Computed values

When monoclinic HfS₈SnW₂ (space group C2/m) is calculated with DFT-PBEsol (remark: doubtful: the cell and its end members may not have kept one structure), the energy relative to the composition-weighted average of WSnS₄ and WHfS₄ in their Imma forms is -8.398 meV per atom.